{"formula": "Na3Ca2TaS6", "sg": "C2/m, no. 12", "xc": "hybrid DFT (HSE06)", "computed band gap [eV]": 2.40}
{"formula": "NaEuP3O9", "sg": "P-1, no. 2", "case": "europium-151 Mössbauer spectra", "xc": "DFT (r2SCAN)", "isomer shift against EuF3 (Eu) [mm/s]": -14.9, "quadrupole coupling (Eu) [mm/s]": 15.81, "field gradient Vzz (Eu) [×10²¹ V/m²]": 12.6, "field gradient's asymmetry (Eu)": 0.30}
{"formula": "RbLiThTe3", "sg": "Cmcm, no. 63", "xc": "r2SCAN+rVV10", "volume [Å³/atom]": 35.4}
{"formula": "Sr3AcFe2O8", "sg": "Amm2, no. 38", "xc": "r2SCAN+U", "volume [Å³/atom]": 13.7}
{"formula": "Y3Mg3Ir2Pt", "sg": "P-62m", "xc": "DFT (r2SCAN)", "permittivity at 633 nm (ε1)": -5.9, "permittivity at 633 nm (ε2)": 20}
{"formula": "Ca2RhPd3As4", "sg": "P-4m2", "xc": "DFT (r2SCAN)", "nearest neighbours (Pd–As) [Å]": 2.43, "nearest neighbours (Rh–As) [Å]": 2.52, "nearest neighbours (Ca–Pd) [Å]": 3.26}
{"formula": "Ti3Nb2B6", "sg": "Cmmm, no. 65", "xc": "DFT (r2SCAN)", "elastic constant (C44) [GPa]": 218, "elastic constant (C55) [GPa]": 250, "elastic constant (C66) [GPa]": 221}
{"formula": "Cs2TlWF6", "sg": "Fm-3m, no. 225", "xc": "r2SCAN+U shifted to the HSE06 gap", "onset of direct absorption at 10 per μm [eV]": 5.39, "direct absorption at 589 nm [per μm]": 0.00, "efficiency of an ideal solar cell 0.5 μm thick by direct absorption [%]": 3.3}
{"formula": "MgMnMo2N4", "sg": "P2/c", "xc": "DFT (r2SCAN)", "nearest neighbours (Mo–N) [Å]": 2.11, "nearest neighbours (Mn–N) [Å]": 2.15, "nearest neighbours (Mg–N) [Å]": 2.18}
{"formula": "Y8CAs3Te3", "sg": "R-3m, no. 166", "xc": "r2SCAN+rVV10", "resistivity times mean free path along worst axis [×10⁻¹⁶ Ω m²]": 46.1}
{"formula": "Na2BaTa2O7", "sg": "I4/mmm", "xc": "DFT (r2SCAN)", "field gradient Vzz (Na) [×10²¹ V/m²]": -1.24, "field gradient's asymmetry (Na)": 0.00, "quadrupole coupling size (Na) [MHz]": 3.11, "highest NQR line (Na) [MHz]": 1.55, "field gradient Vzz (Ba) [×10²¹ V/m²]": 4.00, "field gradient's asymmetry (Ba)": 0.00}
{"formula": "AcMg3Bi3", "sg": "R-3, no. 148", "xc": "r2SCAN+rVV10", "volume [Å³/atom]": 33.6}
{"formula": "K3Li2PdF9", "sg": "P-3m1, no. 164", "xc": "r2SCAN shifted to the HSE06 gap", "refractive index at long wavelengths": 1.58, "electronic permittivity": 2.49, "refractive index at 589 nm": 1.61, "birefringence at long wavelengths": 0.026, "birefringence at 589 nm": 0.035, "Abbe number": 25}
{"formula": "beta-Ni2As2O7", "sg": "C2/m, no. 12", "xc": "hybrid DFT (HSE06)", "computed band gap [eV]": 4.65}
{"formula": "C4H16Cl2N2O10", "sg": "P21/c, no. 14", "xc": "r2SCAN+rVV10", "mean electron mass [m_e]": 0.85}
{"formula": "La2PtCu3As4", "sg": "P-4m2, no. 115", "xc": "DFT (r2SCAN)", "energy of formation [eV/atom]": -0.81}
{"formula": "C26H18I2N2Pd", "sg": "P-1, no. 2", "xc": "r2SCAN+rVV10", "energy of formation [eV/atom]": 0.00}
{"formula": "AuIn5Te8", "sg": "P-42m, no. 111", "xc": "r2SCAN+rVV10", "band centre from the valence band top (filled shells, Te 5s) [eV]": -11.21, "electrons per atom (filled shells, Te 5p)": 4.3, "band centre from the valence band top (filled shells, Te 5p) [eV]": -2.72}
{"formula": "AcPdTeO6", "sg": "P-31c, no. 163", "xc": "DFT (r2SCAN)", "sizes of spin moments (with spin-orbit coupling, Pd) [μB]": 0.56}
{"formula": "SrPtAgAl5", "sg": "Imm2, no. 44", "xc": "DFT (r2SCAN)", "states at the Fermi level per eV per atom of its element (Sr 4d)": 0.26, "states at the Fermi level per eV per atom of its element (Pt 5d)": 0.16, "states at the Fermi level per eV per atom of its element (Ag 4d)": 0.050, "states at the Fermi level per eV per atom of its element (Al 3p)": 0.24}
{"formula": "Hf2WSi2", "sg": "P4/mbm", "xc": "DFT (r2SCAN)", "field gradient Vzz (Hf) [×10²¹ V/m²]": -10.8, "field gradient's asymmetry (Hf)": 0.63, "quadrupole coupling size (Hf) [MHz]": 878, "highest NQR line (Hf) [MHz]": 180, "field gradient Vzz (W) [×10²¹ V/m²]": 12.3, "field gradient's asymmetry (W)": 0.00}
{"formula": "AgSbAsO6", "sg": "C2/c", "xc": "hybrid DFT (HSE06)", "computed band gap [eV]": 1.94}
{"formula": "Mo5B2As", "sg": "I4/mcm, no. 140", "xc": "DFT (r2SCAN)", "wavelength (dip in reflectance) [nm]": 400, "reflectance (dip in reflectance) [%]": 44}
{"formula": "BaAsS3", "sg": "P21/c, no. 14", "xc": "r2SCAN+rVV10", "elastic constant (C44) [GPa]": 20.7, "elastic constant (C55) [GPa]": 19.5, "elastic constant (C66) [GPa]": 12.3, "elastic constant (C15) [GPa]": -3.4, "elastic constant (C25) [GPa]": 0.1, "elastic constant (C35) [GPa]": -0.4}